DFT results

r²SCAN+rVV10 predicts that Zn substituting for Si in FeAl3Si2 [Pbcn] (1 in 8) has an energy of substitution of 0.49 eV.
r2SCAN gives the (100) La₂Ni₂Ga surface [#65] (7.9 Å slab) a nearest-neighbor distance averaged over all atoms of 2.514 Å, a slab thickness d between the centres of the outermost atoms of 6.350 Å and a shortest interatomic distance of 2.388 Å.
r2SCAN predicts that the (11-20) surface of InAl2 [P-3m1] (7.5 Å film) has a theoretical band gap Eg of 0.00 eV.
BEEF-vdW gives neutral antisite Cl on the I sublattice (site 1 of 2) in ordered TiCl₁.₅I₁.₅ [#38] (vs. pure elements, 32 atoms/cell) (remark: doubtful: it includes the strain energy of another functional's geometry) a defect formation enthalpy ΔHf of -1.05 eV.
r²SCAN+D3(BJ) predicts that a neutral O interstitial in WMo2VS8 [P-6m2] (36-atom cell, from the pure elements) has a defect formation enthalpy ΔHf of 1.03 eV.
HSE06 predicts that the (100) SrInP surface [#62] (3.7 Å slab) has a theoretical smallest valence-to-conduction band gap at the same k-point of 0.893 eV.
rev-vdW-DF2 gives a freestanding sheet of GeBiSbTe₄ [#6] (1 monolayer) a heat of formation of -0.09 eV/atom.
PBEsol gives a neutral Sr vacancy (17-fold site) in Sr3Mg9Zn2 [Immm] (42-atom cell) a density of states within about 0.4 eV of the Fermi energy of 0.569 states/eV per atom.